According to DFT (r2SCAN), monoclinic Rb₂BiSbO₄ (space group C2) (uniaxial [100] strain of -1.5%) has a longest distance from Bi to its first shell of neighbours of 2.310 Å and a mean transverse strain of 0.608 %.
According to SevenNet-l3i5 (machine-learned potential), trigonal HfNb₃CN₃ (space group P3m1) has a shear modulus (Hill average) of 131.1 GPa, a Young's modulus (Hill average) of 343.4 GPa, an elastic constant C11 of 485.2 GPa, an elastic constant C12 of 217.7 GPa, an elastic constant C13 of 208.4 GPa and an elastic constant C33 of 464.8 GPa.
At the hybrid DFT (HSE06) level, trigonal PbSiTeO₆ (space group P312) (in the unit cell of PbGeTeO₆) shows a theoretical band gap of 3.3 eV.
At the DFT (r2SCAN) level, CaLaPtCu (space group P3m1) shows a resistivity from phonons at 300 K (in the basal plane) of 58.33 μΩ cm, a resistivity from phonons at 300 K (along c) of 25.09 μΩ cm, an electron-phonon coupling constant λ of 0.350 and an electrons' mean free path at 300 K of 5.712 nm.
At the MACE-MPA-0+D3(BJ) (machine-learned potential) level, monoclinic Al₈C₂S₇O (space group Cm) shows an energy of formation of -0.9 eV/atom.
According to HISS, rhombohedral PbSnTe₂ (space group R3m) (uniaxial [11̄00] strain of -2.4%) has a lowest optical phonon at the zone centre (negative if imaginary) of 39.60 cm⁻¹.
At the DFT (r2SCAN) level, monoclinic Ba₄ZnCuO₆ (space group C2/m) shows an energy of formation of -2.3 eV/atom.
According to HLE16, cubic SiC₂N₄ (space group Pn3̄m) (at a pressure of 4 GPa) has a mean electronic relative permittivity of 2.339, a long-wavelength refractive index (mean over directions) of 1.529 and a birefringence (extraordinary less ordinary index) of 0.000.
At the hybrid DFT (HSE06) level, cubic Ba₂GaBiO₆ (space group Fm3̄m) shows a mean electron mass of 0.11 m_e.
According to mBEEF, tetragonal Ca₄ClF₃At₄ (space group I4̄2m) has a mean electron mass of 0.32 m_e.
According to MACE-MPA-0 (machine-learned potential), monoclinic TlSbF₄ (space group C2) ((001) in-plane biaxial strain of +2%) has a lowest optical phonon at the zone centre (negative if imaginary) of 33.83 cm⁻¹.
According to DFT (r2SCAN), SrFe2PAs (space group I4mm) has a density of 5.907 g/cm³, a mean distance to the nearest neighbour of 2.409 Å, a lattice constant a of 3.846 Å, a lattice constant c of 11.60 Å and a mean distance from the Fe site to its 4 nearest neighbours of 2.234 Å.